Simulation summary

When AuCu3-type LaTl3 is calculated with r2SCAN, the density of states within about 0.2 eV of the Fermi level is 0.547 states/eV per atom and the mean Fermi velocity is 6.200 10⁵ m/s.
When K2LiGaH6 [Fm-3m] (at 3 GPa) is calculated with PBEsol, the calculated smallest direct gap is 1.588 eV.
We ran AM05 on Fe3NiB2 [Fmm2, orthorhombic] (+3.38% shear strain between [001] and [100]) and found that its net moment is 0.99 μB per atom.
We ran LDA on NaYAsBr [R3m] (at 2 GPa) and found that its change in volume is -5.243 %.
When indium [I4_1/amd, tetragonal] is calculated with PBEsol, the density of states within about 0.2 eV of the Fermi level is 0.570 states/eV per atom and the mean Fermi velocity is 12.40 10⁵ m/s.
We ran PBE on CsCl-type BeCo and found that its density of states within about 0.2 eV of the Fermi level is 0.942 states/eV per atom, its mean Fermi velocity is 3.484 10⁵ m/s, its spin polarisation near the Fermi level is -54.35 %, its largest spin moment on one atom is 0.408 μB, its Drude plasma energy (mean over directions) is 6.969 eV and its resistivity times mean free path, ρλ (mean over directions) is 4.827 10⁻¹⁶ Ω m².
We ran PBE+D3(BJ) on Hf2ZrS6 [C2/m] (-1% biaxial strain in the (001) plane) and found that its lattice constant a is 18.57 Å, its lattice constant b is 3.575 Å, its lattice constant c is 5.763 Å, its density is 5.561 g/cm³, its mean distance to the nearest neighbour is 2.530 Å and its shortest distance from Hf to its first shell of neighbours is 2.527 Å.
When NaBSe2 [Amm2] is calculated with MACE-MPA-0 (machine-learned potential), the volume is 25.4 Å³ per atom.
When ordered Cd0.5Zn0.5S0.5Se0.5 [P3m1, trigonal] (-3% biaxial strain in the (0001) plane) is calculated with PBEsol, the strain normal to the (0001) plane is 2.170 %.
When MoRu [P-6m2] (+2.4% biaxial strain in the (0001) plane) is calculated with PET-OMAD-S (machine-learned potential), the volume is 14.7 Å³ per atom.
When ordered GaAs0.8Sb0.2 [Cm, monoclinic] is calculated with PET-OMat-S (machine-learned potential), the lowest optical phonon at the zone centre (negative if imaginary) is 54.94 cm⁻¹.
In the lab, unstrained SnS2 (berndtite, P-3m1) shows a band gap of 2.1 eV. When tin(IV) sulfide [I-42d, tetragonal] (-4.5% biaxial strain in the (100) plane, other dimensions held) is calculated with HSE06@PBE, the calculated band gap is 2.43 eV.
In the lab, unstrained InN (P63mc) shows a density of 6.89 g/cm³ (298 K, Archimedean displacement). In the lab, unstrained InN (wurtzite, P63mc) shows a = 3.545, c = 5.703 Å (298 K). We ran PBEsol on wurtzite InN [P63mc] (+3% biaxial strain in the (0001) plane) and found that its lattice constant a is 3.637 Å, its lattice constant c is 5.561 Å, its density is 6.716 g/cm³, its mean distance to the nearest neighbour is 2.175 Å, its shortest distance from In to its first shell of neighbours is 2.175 Å and its longest distance from In to its first shell of neighbours is 2.185 Å.
Measurements on MgH2SO5 (C2/c) find a formation enthalpy of -1602.1 kJ/mol (kieserite, 298 K). When kieserite (MgH2SO5) is calculated with r2SCAN, the energy of formation is -1.80 eV per atom.
When unstrained LiCl (Fm-3m) is measured, the band gap is 9.33 eV. We ran PBEsol on rock-salt LiCl [Fm-3m] (+2.4% biaxial strain in the (110) plane) and found that its calculated smallest direct gap is 6.057 eV.
When GaAl2 [P-3m1, trigonal] (-2.4% biaxial strain in the (0001) plane) is calculated with r2SCAN (remark: doubtful: the k-mesh, or the interpolation on it, may be too coarse), the mean in-plane stress, positive in tension is -4.557 GPa.
We ran HSE06 on ordered In0.75Sc0.25N [Pm, monoclinic] and found that its calculated smallest direct gap is 1.547 eV.
When ordered In0.125Al0.875P [R3m, rhombohedral] is calculated with PBEsol, the energy of formation is -0.52 eV per atom.
We ran rigid-ion Morse (force field) on rutile stannic oxide [P4_2/mnm, tetragonal] (+1% biaxial strain in the (110) plane) and found that its energy relative to the unstrained cell is 3.746 meV/atom and its mean in-plane stress, positive in tension is 4.899 GPa.
When CoPd2Si6 [Immm, orthorhombic] (at 2.5 GPa) is calculated with PBEsol, the volume is 14.3 Å³ per atom.
When Pr3MnZn10 [Pmmm] is calculated with PBE, the volume is 20.5 Å³ per atom.
When titanium orthosilicate [I-4, tetragonal] is calculated with PBE, the calculated band gap is 3.91 eV.
We ran PBEsol on a two-dimensional structure of ordered WSe1.5Te0.5 (+3% uniaxial strain in its plane, at right angles to a shortest lattice vector, other dimensions held) (remark: doubtful) and found that its electron affinity is 3.92 eV.
We ran RPBE on Mg3PbS4 [Pm-3m, cubic] (on the lattice of Mg3CdS4) and found that its density of states within about 0.2 eV of the Fermi level is 0.024 states/eV per atom.
When ZnSiO3 (ilmenite, R-3) is measured, the density is 5.253 g/cm³ (X-ray density, powder X-ray diffraction). We ran r2SCAN on ZnSiO3 [Pbcm] and found that its density is 3.374 g/cm³, its mean distance to the nearest neighbour is 1.683 Å, its lattice constant a is 9.360 Å, its lattice constant b is 10.87 Å, its lattice constant c is 5.475 Å and its mean distance from the Zn site to its 6 nearest neighbours is 2.204 Å.
We ran PBE+D3 on Li2CdZnP2 [R3m] and found that its mean electron mass is 0.09 electron masses.
We ran PBE on NiAgIn4 [I422, tetragonal] and found that its lattice constant a is 6.791 Å, its lattice constant c is 5.475 Å, its density is 8.231 g/cm³, its mean distance to the nearest neighbour is 2.842 Å, its shortest distance from In to its first shell of neighbours is 2.894 Å and its longest distance from In to its first shell of neighbours is 3.606 Å.
When In2GaAlO6 [Cm] (-1.2% uniaxial strain along [100]) is calculated with MACE-MPA-0 (machine-learned potential), the volume is 12.0 Å³ per atom.
We ran PET-MAD-S 1.6 (machine-learned potential) on PbCdSe2 [P3m1, trigonal] and found that its energy of formation is -0.58 eV per atom.
When Pt2Al3 [P-3m1, trigonal] (-1.6% biaxial strain in the (0001) plane) is calculated with MACE-MPA-0 (machine-learned potential) (remark: without LO-TO splitting), the top optical phonon is 337 cm⁻¹.
When ordered Sc0.5In0.5N [C2/m, monoclinic] (+1.6% biaxial strain in the (001) plane) is calculated with PBEsol, the longest distance from Sc to its first shell of neighbours is 2.315 Å and the strain normal to the (001) plane is -0.985 %.
When Sc3AlN4 [Pm] (-2% biaxial strain in the (010) plane) is calculated with PBE, the lattice constant a is 4.434 Å, the lattice constant b is 3.666 Å, the lattice constant c is 6.196 Å, the density is 3.593 g/cm³, the mean distance to the nearest neighbour is 2.050 Å and the shortest distance from Sc to its first shell of neighbours is 2.054 Å.